With PBEsol, we obtain for rhombohedral CrZnO3 (No. 148) (remark: without LO-TO splitting) a highest phonon wavenumber at q = 0 (without LO–TO splitting) of 641 1/cm.
Calculations on GeSiC2 (R3m) (at 5 GPa) with r2SCAN (remark: without LO-TO splitting) yield a highest phonon wavenumber at q = 0 (without LO–TO splitting) of 929 1/cm.
With PET-MAD-S 1.6 (machine-learned potential), we obtain for orthorhombic Ru3HfSc2Si3 (No. 38) (remark: without LO-TO splitting) a highest phonon wavenumber at q = 0 (without LO–TO splitting) of 374 1/cm.
With HSE06, we obtain for Ir8PdPt (P4/m) (remark: without LO-TO splitting) a highest phonon wavenumber at q = 0 (without LO–TO splitting) of 214 1/cm.